rev-vdW-DF2 run on Cp/Ni(111), simulation cell of 1.32 nm² in the surface plane (remark: at best metastable in rev-vdW-DF2) finished: work function (3.8 per nm²) = 4.00 eV, mean Bader charge per adsorbate (3.8 per nm²) = -0.38 e
rev-vdW-DF2 run on adlayer of MoCp on Mo/N-terminated β-Mo2N(001), simulation cell of 1.62 nm² in the surface plane (remark: lies above a mixture of thinner and denser layers in rev-vdW-DF2) finished: work function (1.2 per nm²) = 3.75 eV, mean Bader charge per adsorbate (1.2 per nm²) = -0.03 e, work function (2.5 per nm²) = 3.55 eV, mean Bader charge per adsorbate (2.5 per nm²) = -0.01 e
r²SCAN+rVV10 run on epitaxial Ru strained to the in-plane lattice of Nb(110), 3-monolayer film finished: work function = 4.60 eV, shortest distance from the first layer to substrate Nb = 2.64 Å, Bader charge per atom of the first layer = -0.45 e, magnitude of the top layer's Hirshfeld spin moment per atom = 0.93 μB, top layer's d-band centre relative to the Fermi level = -1.33 eV
rev-vdW-DF2 run on adlayer of NH on the Si-terminated (110) surface of Mo5Si3, simulation cell of 1.01 nm² in the surface plane finished: work function (8.0 per nm²) = 2.36 eV, mean Bader charge per adsorbate (8.0 per nm²) = -1.44 e, work function (9.9 per nm²) = 2.19 eV, mean Bader charge per adsorbate (9.9 per nm²) = -1.40 e